Simulation summary

transition-state theory on HSE06-D3(BJ)//r2SCAN+rVV10 predicts that the reaction O-TaCl4* + H2O → O-TaCl3(OH)* + HCl (co-reactant's ligand exchange; following O-H* + TaCl5 → O-TaCl4* + HCl; the grafted Ta is bonded to one O and two OH of the surface) on (0001) surface of α-Al2O3, hydroxylated with 15.3 bridging OH per nm² (lateral cell size 1.37 nm²) (remark: r2SCAN+rVV10 missed its lab check on barriers; a higher saddle may lie on the way; a lower path may exist) has a base-10 log of the elementary-step rate constant, in s⁻¹, from the adsorbed initial state at 300 °C of 3.2 and a base-10 log of the elementary-step rate constant, in s⁻¹, from the adsorbed initial state at 400 °C of 4.5.